{"compound": "rhombohedral chromium trichloride", "system": "free-standing 2D crystal, 2 layers", "method": "DFT-HSE06", "ionization energy [eV]": 8.43}
{"compound": "TaPd2Zn", "space_group": "P4/mmm, #123", "system": "(110) surface, 6.0 Å film", "method": "DFT-HSE06", "density of states within about 0.2 eV of the Fermi level [states/eV per atom]": 0.461}
{"compound": "Sn2Si7C", "space_group": "R3m, #160", "system": "(11-20) surface, 3.8 Å film", "method": "DFT-HSE06", "ionization energy [eV]": 4.85}
{"compound": "Zr3Nb2Sn3", "space_group": "P6_3/mcm, #193", "system": "V_Nb[0], 32-atom cell, from the pure elements", "method": "MACE-MPA-0 (machine-learned potential)", "formation energy [eV]": 1.81}
{"compound": "Ga5Al7", "space_group": "C2/m, #12", "system": "(100) surface, 6.6 Å film", "method": "DFT-HSE06", "calculated band gap [eV]": 0.00}
{"compound": "VPdTe4", "space_group": "Cm", "system": "sheet, 1 layer", "method": "DFT-PBEsol", "net magnetic moment [μB/atom]": 0.00}
{"compound": "CuInS2 (copper indium sulfide)", "space_group": "Pnma, #62", "system": "(100) surface, 19.2 Å film", "method": "r2SCAN+SOC", "remark": "doubtful: it includes the strain energy of another functional's geometry", "surface energy [J/m2]": 0.38}
{"compound": "LaY4Al2", "system": "(11-20)-oriented slab, about 8 Å thick (on the ordered crystal's own axes), with Cd for the outermost Al", "method": "DFT-PBEsol", "work function [eV]": 3.33}